Computed values

Y2Zn2O5 (space group Pbcn) by r²SCAN => net magnetic moment μ 0.00 μ_B/atom
Mn2Rh2C (space group P4/mmm) by r²SCAN => net magnetic moment μ 0.00 μ_B/atom
Sc2RhIr11Sn2B2 (space group P4/mmm) by r²SCAN => net magnetic moment μ 0.00 μ_B/atom
Ga7B3 (space group R-3m) by r²SCAN => net magnetic moment μ 0.00 μ_B/atom
BeCN2 (space group Pca21) by r²SCAN => net magnetic moment μ 0.00 μ_B/atom
BaLu2S4 (space group Pnma) by r²SCAN => net magnetic moment μ 0.00 μ_B/atom
Ti5V6O16 (space group R-3m) by r²SCAN+U (remark: the magnetic order is undecided) => net magnetic moment μ 0.15 μ_B/atom
SrSnO (space group P21/m) by r²SCAN => net magnetic moment μ 0.00 μ_B/atom
CaAl4As4S (space group P3m1) by r²SCAN => net magnetic moment μ 0.00 μ_B/atom
MgAlPO (space group I-4m2) by r²SCAN+rVV10 => net magnetic moment μ 0.00 μ_B/atom
MgGa2TiO6 (space group P2/c) by r²SCAN+rVV10 => net magnetic moment μ 0.00 μ_B/atom
Cu5Se3 (space group Pmmn) by HSE06+D3 => net magnetic moment μ 0.00 μ_B/atom
CsRbRuO4 (space group Pnma) by r²SCAN (remark: the magnetic order is undecided) => net magnetic moment μ 0.29 μ_B/atom
strontium dicarbide (space group P2) by r²SCAN => net magnetic moment μ 0.00 μ_B/atom
LiTiVC14S4 (space group P1) by r²SCAN (remark: the magnetic order is undecided) => net magnetic moment μ 0.00 μ_B/atom
Ba3MgTe4 (space group P63/mmc) by r²SCAN => net magnetic moment μ 0.00 μ_B/atom
Sc2Fe3Si (space group P63/mmc) by GGA-PBEsol (remark: the magnetic order is undecided) => net magnetic moment μ 0.00 μ_B/atom
YHf3N3 (space group R3m) by r²SCAN => net magnetic moment μ 0.00 μ_B/atom
Co2Ga3 (space group I4/mmm) by r²SCAN (remark: the magnetic order is undecided) => net magnetic moment μ 0.32 μ_B/atom
Cu3AlO6 (space group Pmma) by r²SCAN+U (remark: the magnetic order is undecided) => net magnetic moment μ 0.15 μ_B/atom
LaAuSe (space group Pnma) by r²SCAN+rVV10 => net magnetic moment μ 0.00 μ_B/atom
BaLa2Ga2As4 (space group P21/c) by r²SCAN => net magnetic moment μ 0.00 μ_B/atom
LaCoB4 (space group Pbam) by r²SCAN (remark: the magnetic order is undecided) => net magnetic moment μ 0.17 μ_B/atom
NbSeO4 (space group P1) by HSE06+D3 => net magnetic moment μ 0.00 μ_B/atom